Compound  Space group  System  experiment  Functional  Result
scandium monoantimonide  P6$_3$/mmc, #194  -  -  Meep, on r2SCAN+rVV10  wire grid polarizer contrast ratio at 193 nm 16.9 dB; wire-grid polarizer transmittance at 193 nm 29 %
Ge$_2$Te$_3$  C2/m, #12  temperature: 300  -  Boltzmann equation in r2SCAN+rVV10  directionally averaged lattice thermal conductivity κ$_L$ at 300 K from the r2SCAN phonon BTE 0.56 W m-1 K-1; lattice contribution to the thermal conductivity along the least conducting axis at 300 K, calculated by solving the BTE with the r²SCAN functional 0.33 W m-1 K-1; κ$_L$,max/κ$_L$,min (r2SCAN+vdW, 300 K) 2.03; mean relative phonon linewidth at 300 K (dispersion-corrected r2SCAN) 2.8 %; coherence fraction κ$_C$/(κ$_P$ + κ$_C$) at 300 K from r2SCAN BTE calculations 12.54 %
Ba3ZnO4  R-3c  -  -  r2SCAN's bands fitted to HSE06's (with spin-orbit coupling)  E$_g$ used (HSE06+SOC) 3.45 eV
LuLiTeS  R3m, #160  -  -  r2SCAN  magnetization M 0.00 Bohr magnetons per atom
AlZr$_2$Si  Amm2, #38  -  -  linear response in r2SCAN  electron-phonon coupling constant λ (r2SCAN) 0.26
In$_2$Ag$_2$TeS$_3$  C2, #5  -  -  r2SCAN  ρ 5.20 g/cc; signed distance to the hull of all other phases (positive above) 21 meV/atom; E$_{coh}$ 3.22 eV/atom
HfBa$_2$O$_4$  I4/mmm, #139  -  -  PBE0  theoretical E$_g$^dir 5.80 eV; ρ 7.36 g/cc; signed distance to the hull of all other phases (positive above) -10 meV/atom
Al$_5$CuTe$_8$  P$\bar{4}$2m, #111  -  -  phonons at Γ and the response to a field (r2SCAN+rVV10)  zero-frequency dielectric constant ε(0) given to AMSET 9.9; effective polar phonon frequency in energy units 32 meV
HfSeS  P2$_1$/m, #11  temperature: 300  -  r2SCAN+rVV10  lattice thermal conductivity along the c axis at 300 K (BTE, r2SCAN) 1.94 W m-1 K-1
V$_4$Ca$_3$SrO$_{12}$  Pm, #6  -  -  r2SCAN+U+rVV10  K$_0$ 187 GPa
ZnLaPO  P4/nmm, #129  -  -  r2SCAN  ΔH$_f$ -2.09 eV/atom
RhThSi$_3$  I4mm, #107  -  -  r2SCAN  spectral bandwidth of optical hyperbolicity 0.00 eV; chroma in the L*a*b* color space 3; L* 78.4; a* -1; CIELAB yellow-blue coordinate b* 3; minimum plasma energy over polarizations 2.82 eV
Ca2V3O8  C2/m  -  -  Boltzmann equation in r2SCAN+U  proportion of κ$_{lat}$ due to intermode phonon tunnelling at 300 K (Boltzmann transport, r²SCAN+U) 10.10 %; average phonon linewidth-to-frequency ratio at 300 K from the Boltzmann transport equation with r2SCAN+U 3.50 %
CrAlO$_3$  R$\bar{3}$, #148  -  -  r2SCAN+U  mean free path at which the normalized cumulative κ$_{ph}$ reaches 0.5 at 300 K in r²SCAN+U BTE calculations 75.7 nm; four-phonon scattering fraction for heat-carrying modes at 300 K from the Boltzmann transport equation with r2SCAN+U 2.0 %
Sb$_2$AsS$_2$  C2/m, #12  -  density = 5.21 g/cm³ (paakkonenite)  HSE06+D3  theoretical E$_g$^dir 0.58 eV; ρ 5.65 g/cc; signed distance to the hull of all other phases (positive above) -11 meV/atom
CsRbSnS3  C2/m, no. 12  -  -  DD-r2SCANH with spin-orbit coupling  offset of the lowest direct gap above the band gap computed with DD-r²SCANH 0.01 eV